With DFT-PBEsol, we obtain for SrTlPb2 (P4/mmm) a magnetization M of 0.00 Bohr magnetons per atom.
Calculations on Li6NiSi2 (R-3m) with DFT-r2SCAN yield an average volume per atom of 15.7 Å³ per atom.
Calculations on Li4Ca3Si2N6 (C2/m) with DFT-r2SCAN yield a magnetization M of 0.00 Bohr magnetons per atom.
With r²SCAN+rVV10, we obtain for ordered In1.5Al0.5Se3 (P1) an E_form of -0.76 eV per atom.
Calculations on Sr2PH (Fm-3m) with r²SCAN+rVV10 yield an E_form of -0.94 eV per atom.
With PET-OMat, quasi-harmonic to first order (on a structure that the potential relaxed and DFT didn't), we obtain for Rb2KVF6 (I4/m) an orientationally averaged coefficient of linear thermal expansion α at 300 K from a machine-learned interatomic potential of 26.5 ppm/K, a thermodynamic Grüneisen parameter at 300 K computed with a machine-learned interatomic potential of 1.25, a MLIP-predicted coefficient of thermal expansion α_a at 300 K of 56.4 ppm/K, an α_b (300 K, MLIP) of 56.4 ppm/K and an axial thermal expansivity (1/c)(dc/dT) at 300 K from an ML potential of -33.4 ppm/K.
With DFT-r2SCAN, we obtain for Ta4C3 (R3m) a bulk resistivity at room temperature of 61.7 uOhm cm. Experimentally, TaC0.75 (alloy, γ, Fm-3m) has a resistivity of 110.8 μΩ cm.
Calculations on LiReO4 (P2/c) with DFT-r2SCAN yield a largest principal effective mass of holes of 6.85 m_0, a splitting between the top two valence bands at the VBM of 0.36 eV, a minimum interband spacing to the next-higher band over near-edge electron states of 0.17 eV, a smallest energy separation to the next band among states near the valence band maximum of 0.07 eV, a magnitude of the exchange splitting of the conduction band edge of 0.00 eV and an energy separation between the VBM and the opposite-spin valence band edge of 0.00 eV.